| formula | case | functional | valence band edge of the top half of the slab, referenced to the vacuum level [eV] | E_CBM − E_vac for the slab's top half [eV] |
|---|---|---|---|---|
| hydroxylated monoclinic HfO₂(1̄11) surface bearing 2.3 terminal OH/nm² and 2.3 bridging OH/nm², after 0.8 OH/nm² were substituted by F | periodic surface cell, 1.31 nm² in area | HSE06//r²SCAN+rVV10 | -7.51 | -1.62 |
| initially bare α-Al2O3(0001), after adsorbing 2.9 HBr per nm² | 1.37 nm² cell | HSE06//r²SCAN+rVV10 | -8.15 | -2.58 |
| AlN(10-10), with one NH2 on each top Al and one H on each top N, after adsorbing 1.1 HCl per nm² | periodic surface cell, 0.93 nm² in area | r²SCAN+rVV10 | -5.79 | -1.69 |